Simulation summary

Within r²SCAN, tetragonal BaCdTiSe₄ in No. 125 (remark: without LO-TO splitting) is found to have a highest-frequency Γ mode without LO–TO splitting of 343 cm-1.
Within GGA-PBEsol, tetragonal TiNbCu₃Al₃ in No. 99 (remark: without LO-TO splitting) is found to have a highest-frequency Γ mode without LO–TO splitting of 346 cm-1.
Within r²SCAN, rhombohedral Sr₂PdCu in No. 160 (remark: without LO-TO splitting) is found to have a highest-frequency Γ mode without LO–TO splitting of 192 cm-1.
L10 NiFe in No. 123 (+1% (110) biaxial strain) was studied in r²SCAN (remark: without LO-TO splitting), where its highest-frequency Γ mode without LO–TO splitting equals 301 cm-1.
Within GGA-PBEsol, orthorhombic Ta₂PtPd in No. 65 (+1.5% (001) biaxial strain) (remark: without LO-TO splitting) is found to have a highest-frequency Γ mode without LO–TO splitting of 188 cm-1.
monoclinic Ca₂HfZrSbP₃ in No. 6 (external pressure of 1 GPa) was studied in r²SCAN (remark: without LO-TO splitting), where its highest-frequency Γ mode without LO–TO splitting equals 320 cm-1.
hexagonal PtNi₅ in No. 187 (+1.5% (0001) biaxial strain) was studied in r²SCAN (remark: doubtful: the cells may be in different spin or electronic states, so their differences needn't come from the stated change; without LO-TO splitting), where its highest-frequency Γ mode without LO–TO splitting equals 273 cm-1.
Within PET-OMat-S (machine-learned potential), tetragonal Hf₂TaMoC₄ in No. 139 (remark: without LO-TO splitting) is found to have a highest-frequency Γ mode without LO–TO splitting of 678 cm-1.
CaLa2SnO6 in R3 was studied in GGA-PBEsol (remark: without LO-TO splitting), where its highest-frequency Γ mode without LO–TO splitting equals 612 cm-1.
monoclinic Cs₂KCdF₆ in No. 12 was studied in GGA-PBEsol (remark: without LO-TO splitting), where its highest-frequency Γ mode without LO–TO splitting equals 413 cm-1.
Within GGA-PBEsol, Cd5Se3Te2 in Imm2 (+0.8% biaxial strain in the (010) plane) (remark: without LO-TO splitting) is found to have a highest-frequency Γ mode without LO–TO splitting of 187 cm-1.
tetragonal In₂SnS in No. 122 was studied in r²SCAN (remark: without LO-TO splitting), where its highest-frequency Γ mode without LO–TO splitting equals 224 cm-1.
Within SevenNet-l3i5 (machine-learned potential), orthorhombic BaReN₃ in No. 63 (in the BaMnN₃ lattice) (remark: without LO-TO splitting) is found to have a highest-frequency Γ mode without LO–TO splitting of 1102 cm-1.
Within r²SCAN, tetragonal HfV₂WO₁₀ in No. 75 (remark: without LO-TO splitting) is found to have a highest-frequency Γ mode without LO–TO splitting of 1001 cm-1.
orthorhombic Mg₂ZnCdHf₂O₈ in No. 44 (in the Mg₂ZnCdPt₂O₈ lattice) was studied in r²SCAN (remark: without LO-TO splitting), where its highest-frequency Γ mode without LO–TO splitting equals 740 cm-1.
orthorhombic Au₂CdSiSe₂Te₂ in No. 42 was studied in r²SCAN (remark: without LO-TO splitting), where its highest-frequency Γ mode without LO–TO splitting equals 354 cm-1.
Within PET-OMat-S (machine-learned potential), tetragonal NbNi₂Si₂ in No. 139 (remark: without LO-TO splitting) is found to have a highest-frequency Γ mode without LO–TO splitting of 536 cm-1.
monoclinic MgAgScTe₃ in No. 8 was studied in GGA-PBEsol (remark: without LO-TO splitting), where its highest-frequency Γ mode without LO–TO splitting equals 253 cm-1.
cristobalite-type PNO in No. 24 ([100] axis strained uniaxially by -0.8%) was studied in r²SCAN (remark: without LO-TO splitting), where its highest-frequency Γ mode without LO–TO splitting equals 1280 cm-1.
tetragonal ordered ZnS₀.₇₅Se₀.₂₅ in No. 115 (external pressure of 4 GPa) was studied in r²SCAN (remark: without LO-TO splitting), where its highest-frequency Γ mode without LO–TO splitting equals 348 cm-1.
CuAl2-type Ta₂Ni in No. 140 was studied in vdW-DF (remark: without LO-TO splitting), where its highest-frequency Γ mode without LO–TO splitting equals 320 cm-1.
monoclinic Mo₂SSe₂Te in No. 6 was studied in r2SCAN+D3(BJ) (remark: without LO-TO splitting), where its highest-frequency Γ mode without LO–TO splitting equals 403 cm-1.
cubic antiperovskite Ca₃SnO was studied in GGA-PBEsol (remark: without LO-TO splitting), where its highest-frequency Γ mode without LO–TO splitting equals 298 cm-1.
cubic LiVF₆ in No. 225 was studied in r²SCAN (remark: without LO-TO splitting), where its highest-frequency Γ mode without LO–TO splitting equals 695 cm-1.
Rb2NaCaF6 in Fm-3m (at 6 GPa) was studied in GGA-PBEsol (remark: without LO-TO splitting), where its highest-frequency Γ mode without LO–TO splitting equals 486 cm-1.
rhombohedral ordered Sn₀.₆Ge₀.₂Si₀.₂ in No. 160 ([11̄00]–[0001] shear strain: +3.6%) was studied in GFN1-xTB (tight binding) (remark: without LO-TO splitting), where its highest-frequency Γ mode without LO–TO splitting equals 374 cm-1.
tetragonal Pt₆InGe in No. 121 was studied in GGA-PBEsol (remark: without LO-TO splitting), where its highest-frequency Γ mode without LO–TO splitting equals 211 cm-1.
cubic Ag₇Sn in No. 225 was studied in SevenNet-0 (machine-learned potential) (remark: without LO-TO splitting), where its highest-frequency Γ mode without LO–TO splitting equals 147 cm-1.
tetragonal MgCdGe₂As₄ in No. 82 ([100] axis strained uniaxially by +2%) was studied in PBE0 (remark: without LO-TO splitting), where its highest-frequency Γ mode without LO–TO splitting equals 293 cm-1.
Ag2AuAsSe4 in I-4 was studied in GGA-PBEsol (remark: without LO-TO splitting), where its highest-frequency Γ mode without LO–TO splitting equals 227 cm-1.
NaSr2AgCl6 in R3 was studied in PET-OMAD-S (machine-learned potential) (remark: without LO-TO splitting), where its highest-frequency Γ mode without LO–TO splitting equals 214 cm-1.
Within r²SCAN, cubic MnRuNiAl in No. 216 (remark: without LO-TO splitting) is found to have a highest-frequency Γ mode without LO–TO splitting of 325 cm-1.